Computed values

With AM05, we obtain for rhombohedral BaSrMgPd(11-20) in R3m (4.6 Å film) a surface energy σ of 0.5 J m⁻².